Calculated properties

Compound, Space group, Method, Result
KAg₂AsO₄, I4̄2m, r²SCAN, crystal density 5.35 g/cm³; E_hull (compound itself excluded from the hull) -12 meV atom⁻¹; cohesive energy Ec 3.75 eV per atom
9R-BaMnO₃, -, r2SCAN+U, formation energy -2.54 eV per atom